{"formula": "polar o-phase of Hf0.5Zr0.5O2 (Pca2_1) with Si substituting 3.12% of the cations and 3.12% of the O sites left vacant without charge compensation", "case": "relaxed lattice parameters and positions (zero stress), one Zr16Hf15SiO62 SQS, no configurational averaging", "xc": "r2SCAN+rVV10", "remark": "not checked against measurements", "orientationally averaged static dielectric constant, clamped cell": 23.5, "mean electronic dielectric constant": 5.26, "low-frequency dielectric constant along [100], the long axis, at constant strain": 20.6, "clamped static relative permittivity along b": 24.5, "εc at fixed strain (static, polar axis)": 25.5}
{"formula": "reaction MgCl(NH2)(g) + e⁻ → Mg(NH2)(g) + Cl⁻(g)", "xc": "ωB97M-V//ωB97X-D3(BJ)", "remark": "not checked against measurements", "reaction threshold energy from thermochemistry at 0 K [eV]": 1.35}
{"formula": "α-cristobalite SiO2(101) with 4.9 single silanols per nm²", "case": "etch step (*O)3Si(OCH3) + HF(g) → (*O)2SiF(OCH3) + *OH (HF breaking the Si-O back bond), 1.63 nm² cell", "xc": "r2SCAN+rVV10", "remark": "charges from the smooth valence density", "total Bader charge of the gas-derived atoms at the transition state [e]": -0.11, "net Bader charge on the atoms originating from the gas, with the products adsorbed [e]": -0.17}
{"formula": "diffusion of S along the fcc Cu Σ5 (210)[001] symmetric tilt GB", "xc": "DFT-r2SCAN", "remark": "this method missed its lab check", "energy of substitutional S above the most favourable S configuration there [eV]": 0.00, "energy of the S–vacancy complex on Cu sites above the most stable S configuration there [eV]": 0.41, "ΔE of the S interstitial or interstitialcy vs. the most stable S configuration there [eV]": 0.35}
{"formula": "isolated Au adatom on Au(111) biaxially compressed by 3%", "xc": "transition-state theory on r2SCAN+rVV10", "remark": "not checked against measurements; only a scale, as the barrier is under 3 kT", "single-path hopping rate in the most favorable direction at 25 °C [s⁻¹]": 1.1e+11, "single-path hopping rate in the most favorable direction at 100 °C [s⁻¹]": 1.8e+11, "single-path hopping rate in the most favorable direction at 250 °C [s⁻¹]": 3.1e+11, "single-path hopping rate in the most favorable direction at 400 °C [s⁻¹]": 4.3e+11}
{"formula": "4H-SiC", "case": "Mg–vacancy defect pair (Mg_Si–Va_C), 4H polytype, charge -1, spin 1/2, on the hexagonal site of C and the quasi-cubic site of Si, about Cs symmetry, nucleus: Mg with 3 C at 2.09 to 2.12 Å, part of the defect, 3.0 Å from the atom with the most spin", "xc": "r2SCAN on HSE06 geometries", "remark": "the isotropic part lacks core polarization", "A_iso(²⁵Mg) [MHz]": 1.46, "axial component b of the ²⁵Mg hyperfine tensor (A∥ = A_iso + 2b) [MHz]": -0.34}
{"formula": "gas-phase reaction WF6 + Si(CH3)(OSiH3)3 → W(CH3)F5 + SiF(OSiH3)3", "case": "second reactant: a molecular model of a methyl; surface modeled: a low-k organosilicate", "xc": "PW6B95-D3(BJ)//ωB97X-D3(BJ)", "remark": "not checked against measurements", "enthalpy change of the reaction at 298 K [kJ/mol]": 24.2}
{"formula": "a shorted capacitor of polar (Pca21) HfO2 (001) between IrAl(110) electrodes", "case": "8 cation planes thick, CsCl-type IrAl strained to fit the film, abrupt single-domain model, polarization counted from cubic fluorite", "xc": "RPBE on r2SCAN+rVV10 geometries", "remark": "the same calculation in r2SCAN+rVV10 missed its lab check; sensitive to the k-mesh; includes any change in the interface's bonding", "change in electron Schottky barrier height on polarization reversal (P away from minus toward the electrode) [eV]": -0.01}
{"formula": "aluminum nitride AlN", "sg": "P63mc, No. 186", "case": "ordered As-for-N substitution (1 per 8 N sites), B4 parent lattice, cell formula Al8N7As, cell symmetry P3m1, total charge 0, tensile axis [0001], uniaxial stress conditions", "xc": "DFT-r2SCAN", "bond distance r_Al–N (bond with the largest elongation, ε_tensile = 0%) [Å]": 1.962, "bond distance r_Al–N (bond with the largest elongation, ε_tensile = 1%) [Å]": 1.976, "bond distance r_Al–N (bond with the largest elongation, ε_tensile = 2.5%) [Å]": 2.000, "bond distance r_Al–N (bond with the largest elongation, ε_tensile = 5%) [Å]": 2.049, "bond distance r_Al–N (bond with the largest elongation, ε_tensile = 7.5%) [Å]": 2.120, "bond distance r_Al–N (bond with the largest elongation, ε_tensile = 8.8%) [Å]": 2.172}
{"formula": "hcp Ru asymmetric 64° GB (8 -9 1 12)/(3 2 -5 -18) with interstitial O", "case": "number 151 of 159 candidate sites, most stable first, ranked by a machine-learned force field, solute areal density 0.8 nm⁻²", "xc": "DFT-r2SCAN", "smallest distance between an oxygen atom and any ruthenium atom [Å]": 1.98, "Bader-analysis charge state of the oxygen solute (negative = electrons gained) [e]": -1.06, "atomic volume of the O solute (Voronoi) [Å3]": 8.8}
{"formula": "hydroxylated (0001)-oriented wurtzite ZnO surface with 5.6 × 10¹⁴ bridging OH/cm²", "case": "band of the bend of OH bonded to three Zn (the higher in wavenumber of 2 such; 4 modes per cell) at the reacting site before the step O-H* + MoO2Cl2 → O-MoO2Cl* + HCl, simulation cell of 1.1 nm²", "xc": "r2SCAN+rVV10", "remark": "such values missed their lab check in r2SCAN+rVV10; the slab has an unscreened polarization field", "intensity-weighted ⟨ν̃_harm⟩ [cm-1]": 590, "harmonic vibrational frequency upon H-to-D isotopic substitution [cm-1]": 442}
{"formula": "the gas-phase dissociative electron attachment e⁻ + PtBr(CO) → PtBr⁻ + CO", "xc": "B2GP-PLYP-D3(BJ)//ωB97X-D3(BJ)", "remark": "not checked against measurements; includes a large, rough spin-orbit shift", "reaction threshold energy from thermochemistry at 0 K [eV]": 0.32}
{"formula": "rutile TiO2 with 2 Ti replaced by Sc and 1 oxygen vacancy in a supercell of 8 formula units", "case": "(001) film held at -2% biaxial epitaxial strain, most favorable configuration found, Imm2 (No. 44)", "xc": "DFT-PBEsol", "remark": "not checked against measurements", "lowest zone-center optical phonon frequency of the 23-atom cell without LO-TO splitting [cm-1]": 87, "frequency of the highest zone-center optical mode (23 atoms per cell, no LO/TO splitting) [cm-1]": 837}
{"formula": "amorphous phase of In-Ga-Zn-O with 3:2:1 cation stoichiometry", "case": "O atom (neighbours In at 2.06 Å (which has 6 O), In at 2.07 Å (4 O), In at 2.21 Å (6 O); 3.05 Å from the defect) at an O vacancy holding one H (charge 0; as H on metal; the missing O was bonded to 2 In, 1 Ga and 1 Zn; nearest metals Ga at 1.9 Å, In at 2.4 Å, Zn at 2.5 Å, In at 2.6 Å and In at 3.6 Å)", "xc": "LAK on r2SCAN geometries", "remark": "a learned potential made the glass; it may ionize in a larger cell; this form is never the stable one in HSE06", "site-projected s spin magnetisation (PAW sphere) [electrons]": 0.005, "p-projected spin density integrated over the atomic PAW sphere [electrons]": 0.078}
{"formula": "amorphous WO3 with 4.1 OH per nm² (a model of tungsten's native oxide)", "case": "reaction hexyne → C6H9* + H* (by C-H scission; hexyne = 3-hexyne), 1.46 nm² cell, gas at 10 Pa", "xc": "transition-state theory on optB88-vdW//r2SCAN+rVV10", "remark": "r2SCAN+rVV10 missed its lab check on sticking probabilities; a lower path may exist; a spin crossing wasn't calculated; its electronic state is in doubt; one patch of a glass that a learned potential made; with estimated vibrations", "log10 of the first-order rate constant for reaction of the adsorbed species, in s⁻¹, at 250 °C": -5.7}
{"formula": "gaseous AlMe(OtBu)", "case": "name: (tert-butoxo)(methyl)aluminium", "xc": "ωB97M-V without VV10//ωB97X-D3(BJ)", "dipole moment μ [D]": 0.73}
{"formula": "gas-phase reaction W(PF3)3 → W(PF3)2 + PF3", "xc": "a collision-limit estimate on PBE0-D3(BJ)", "remark": "not checked against measurements", "log10(k∞,max/s⁻¹) at 200 °C": -10.2, "log10(k∞,max/s⁻¹) at 300 °C": -4.7, "log10(k∞,max/s⁻¹) at 400 °C": -0.8}
{"formula": "aqueous equilibrium [Ge(OH)5]⁻ + C6H6O2 ⇌ [Ge(C6H4O2)(OH)3]⁻ + 2 H2O", "case": "ligand, in any protonation state: catecholate", "xc": "ωB97M-V/SMD//B3LYP-D4 with 12 explicit outer waters", "remark": "not checked against measurements, and ωB97M-V/SMD's mean absolute error on binding constants is 1.8 log units", "log K at 25 °C": 6.0, "ΔG° of reaction at 25 °C [kJ/mol]": -34.0}
{"formula": "Al3Sc", "sg": "Pm-3m", "case": "O trapped at a vacancy of Sc, O next to 3 Al, including the vacancy's formation, O taken from H2O with release of H2, removed Sc referred to the pure element", "xc": "RPBE on rescaled r2SCAN geometries", "remark": "not checked against measurements", "solution energy without ZPE correction [eV]": 1.78, "zero-point-corrected dissolution energy (zero-point term from r²SCAN) [eV]": 1.58}
{"formula": "bond scission of adsorbed CH2CH2I that gives C2H4* and I* on nickel (111)", "xc": "harmonic transition-state theory on r2SCAN+rVV10//rev-vdW-DF2", "remark": "the same calculation in rev-vdW-DF2 missed its lab check on barriers; the saddle is mainly another motion than the bond's breaking", "decadic logarithm of the forward rate coefficient in s⁻¹ at 200 °C": 11.5, "decadic logarithm of the forward rate coefficient in s⁻¹ at 300 °C": 11.6, "decadic logarithm of the forward rate coefficient in s⁻¹ at 400 °C": 11.7, "log10 of the reverse reaction rate per site in s⁻¹ at unit coverages and 300 °C": -10.0}
{"formula": "surface reaction CH3NH_ads → CH3N_ads + H_ads on Ti5Si3(0001), Si/Ti termination", "xc": "harmonic transition-state theory on r2SCAN+rVV10//rev-vdW-DF2", "remark": "the same calculation in rev-vdW-DF2 missed its lab check on barriers; run without spin, with rev-vdW-DF2's change with spin added; the program warned about an electronic state", "decadic logarithm of the forward rate coefficient in s⁻¹ at 200 °C": 10.6, "decadic logarithm of the forward rate coefficient in s⁻¹ at 300 °C": 11.0, "decadic logarithm of the forward rate coefficient in s⁻¹ at 400 °C": 11.3, "log10 of the reverse reaction rate per site in s⁻¹ at unit coverages and 300 °C": -7.2}
{"formula": "reaction MoOCl4(g) + 5 SiH3Cl(g) → MoSi2(s) + 2 SiCl2(g) + SiO(g) + 5 H2(g) + 5 HCl(g)", "xc": "RPBE//rev-vdW-DF2", "remark": "this method missed its lab check, putting depositions too far uphill", "electronic energy of reaction [eV]": 3.89, "reaction free energy at 200 °C with each gas at 1 bar [eV]": -0.57, "reaction free energy at 300 °C with each gas at 1 bar [eV]": -1.42, "reaction free energy at 400 °C with each gas at 1 bar [eV]": -2.27}
{"formula": "F absorbed interstitially just under the (111) surface of Al", "case": "2.0 × 10¹⁴ F atoms/cm², most stable position down to a depth of 2.15 Å", "xc": "rev-vdW-DF2", "remark": "this method missed its lab check on pure metals; reference state: has an imaginary mode, so a lower structure may lie near", "relative energy (on-surface fluorine taken as zero) [eV]": 1.43}
{"formula": "the aqueous cleavage of the Si-O bond of Si(C3H7)(OH)2-OSiH3 (a cluster model of a low-k film or a silane's monolayer) by HF2⁻", "case": "3 further explicit waters, etchant at 1 mol/L, associative path", "xc": "PBE0-D3(BJ)/SMD//B3LYP-D4", "remark": "this method missed its lab check; the change with temperature is unreliable; a lower path may exist", "log10(k_Eyring/s⁻¹) per bond at 80 °C with 1 mol/L etchant": 1.1}
{"formula": "reorganized amorphous Si3N4 network with fluorine and NH present", "case": "one impact of a neutral 25 eV Ar atom, 0° off-normal, 0 K slab, initial line of flight 0.33 Å from H (z = 1.0 Å) and 0.78 Å from N (z = 1.8 Å), depth z positive into the slab from the outermost host atom", "xc": "r2SCAN molecular dynamics", "remark": "the total energy wasn't well conserved; one trajectory, not a mean; a learned potential made the glass", "Ek(slab) after 311.9 fs [eV]": 7.00}
{"formula": "Ge–H bond rupture by H2O attack on the Ge model cluster Ge(GeH3)2(OH)–H in liquid water", "case": "pure water, 3 explicit water molecules added, direct reaction, no adduct formed", "xc": "ωB97M-V/C-PCM//B3LYP-D4", "remark": "this method missed its lab check; ωB97M-V's barriers for Ge and SiGe are far above those from measured etch rates", "overall free-energy barrier ΔG‡ (25 °C, largest climb from the reactants or any earlier minimum) [kJ/mol]": 175.6, "log10 of the per-bond transition state theory rate in s⁻¹ at 25 °C in pure H2O": -18.0}
{"formula": "the aqueous cleavage of the Si-N bond of SiF-NH at a corner of the cage Si4(NH)6, whose other corners bear H (a cluster model of silicon nitride) by acid hydrolysis with H3O⁺", "case": "3 further explicit waters, etchant at 1 mol/L, associative path", "xc": "LC-ωPBE-D3(BJ)/SMD//B3LYP-D4", "remark": "this method missed its lab check; the change with temperature is unreliable; ωB97M-V's Si-N barriers are far below those from measured etch rates", "log10(k_Eyring/s⁻¹) per bond at 80 °C with 1 mol/L etchant": 9.4, "log10(k_Eyring/s⁻¹) per bond at 160 °C with 1 mol/L etchant": 8.2}
{"formula": "gas-phase dissociative ionization e⁻ + InMe2(StBu) → InMe(StBu) + CH3⁺ + 2 e⁻", "xc": "ωB97M-V//ωB97X-D3(BJ)", "remark": "not checked against measurements", "reaction threshold energy from thermochemistry at 0 K [eV]": 12.44}
{"formula": "O vacancy near an interface of the Hf0.5Zr0.5O2/SiO2/Si(001) stack", "case": "2.3 Å into the amorphous SiO2 from interface 3, the second interface of SiO2 with Hf0.5Zr0.5O2, at a site bonded to 2 Si, Fermi level at the VBM of Si, against O2 molecules", "xc": "DFT-HSE06", "remark": "one site in one model; includes a wider rearrangement of the stack; not converged with the cell's size; not checked against measurements", "formation energy, charge state +2 [eV]": 5.64}
{"formula": "V lattice-matched in-plane to an Al(111) substrate", "case": "3 ML", "xc": "r2SCAN+rVV10", "Φ [eV]": 3.85, "nearest-neighbour distance between first-layer atoms and substrate Al atoms [Å]": 2.68, "magnitude of the topmost atomic layer's Hirshfeld magnetic moment per atom (spin only) [μ_B]": 2.04, "surface-layer d-band centre with respect to the Fermi level [eV]": 0.68}
{"formula": "extra zinc atom in organosilicate glass (SiCOH) with one methyl group per three Si", "case": "charge state 0, averaged over cells", "xc": "HSE06 on r2SCAN geometries", "remark": "not checked against measurements; the glass is a bond-switching model", "energy barrier to migrate 10 Å from the most stable site [eV]": 0.73}
{"formula": "borophosphosilicate glass with three B and two P to 14 Si (modelled as Si28B6P4O75)", "case": "reaction P-O + NH3 → P-NH2 + H-O of one molecule with one P-O bond, at one 1.58 Å bond picked for a low transition state and for a low product, with the attacked P bonded to 4 O, and the leaving O to 1 P and 1 Si at an angle of 122° to the bond", "xc": "PBE0-D3(BJ) on r2SCAN+rVV10 geometries", "remark": "not checked against measurements; the glass is a bond-switching model; other bonds change too", "ΔE(free molecule + empty glass → pre-reaction complex) [eV]": -0.98}